At the r2SCAN level, zinc blende AlN with Li on 8.33% of the cation sites and V on 8.33% of the cation sites (stress-free, one quasi-random Al40Li4V4N48 cell) (remark: not checked against measurements; an electronic state is unsure) shows an a-axis lattice constant of 4.390 Å. At the r2SCAN level, a Li_Ga center in β-gallium sesquioxide (charge +1, at a 4-fold site of Ga, Cs symmetry) (remark: the ground state's spin is unsure) shows an interatomic distance d_Li–O from the defect Li, averaged over 3 adjacent O atoms of 1.877 Å and a total spin magnetic moment of 3 μ_B. At the HISS level, a Mn_Al center in w-aluminium nitride (net spin 2 μB at charge +2 and 3 μB at charge +1) (remark: such barriers missed their lab check, and real ones can be far lower) shows a classical hole capture barrier at charge +1 from the configuration coordinate diagram of 0.00 eV and a hole capture barrier from Marcus theory (initial charge state +1) of 0.00 eV. According to ωB97X-D3(BJ), gaseous Ru(C2H5)(cod)I(CO)2 (cod: 1,5-cyclooctadiene) has a μ of 6.40 D. At the binary-encounter-Bethe (BEB) theory on G0W0 levels//ωB97X-D3(BJ) level, gaseous V(OMe)2 (name: dimethoxovanadium) (remark: not checked against measurements) shows a total electron-impact ionization cross section at the peak of 14.4 Å² and an electron energy at the peak of the ionisation cross section of 82 eV. According to RPBE on r2SCAN geometries, vacancy-mediated platinum diffusion in trinickel silicide (space group Pm-3m, #221) (on Ni's site, paired with a vacancy of Ni) (remark: not checked against measurements; an upper bound; activation energies built on it missed their lab check) has an E_m (3D) of 1.09 eV and an energy of the highest solute–vacancy exchange transition state above the lowest-energy solute–vacancy pair of 0.89 eV. At the ωB97M-V//ωB97X-D3(BJ) level, dissociative electron ionisation of isolated TeH(NiPr2) (products: TeH, rearranged NiPr2⁺, 2 e⁻) (remark: not checked against measurements) shows a thermodynamic threshold energy at 0 K of 6.17 eV. According to RPBE on rescaled r2SCAN geometries, interstitial bromine diffusion in pentatitanium trisilicide (space group P63/mcm, #193) (remark: not checked against measurements) has a migration energy E_m along [001] excluding zero-point energy of 2.52 eV and a migration energy E_m along [001] including r2SCAN ZPE of 2.51 eV. At the B2GP-PLYP-D3(BJ)//ωB97X-D3(BJ) level, the gas-phase ion-pair formation e⁻ + MoF5(SMe) → MoF5⁻ + SMe⁺ (rearranged) + e⁻ (remark: not checked against measurements) shows a thermodynamic threshold energy at 0 K of 6.28 eV. According to RPBE on r2SCAN geometries, Be migration by the vacancy mechanism in IrSi (space group Pnma) (on Si's site, paired with a vacancy of Si, axes b < a < c) (remark: not checked against measurements; activation energies built on it missed their lab check) has an energy barrier for migration parallel to [010] of 0.74 eV, an upper bound on the migration barrier for three-dimensional diffusion of 1.35 eV and an energy of the highest solute–vacancy exchange transition state above the lowest-energy solute–vacancy pair of 0.71 eV. At the r2SCAN level, an unsupported Ø 1.07 nm nanowire with [110] axial orientation, made of gold dialuminide (space group Fm-3m, #225) (21 atoms per repeat, as Al14Au7) (remark: not checked against measurements; partly reconstructed from the ideal cut) shows a formation energy per atom relative to the parent bulk crystal at 0 K of 0.615 eV/atom and an effective surface energy γ_eff at 0 K (excess energy per nominal area) of 1.46 J/m². According to r2SCAN, Ti substituting for Al at the Σ5 (210)[001] symmetric tilt grain boundary in CsCl-type NiAl (substituting for Al 3.5 Å from the boundary plane, one solute atom per 0.73 nm²) (remark: not checked against measurements) has a segregation energy E_seg (zero: solute substituting in bulk NiAl, negative: bound) of 0.05 eV.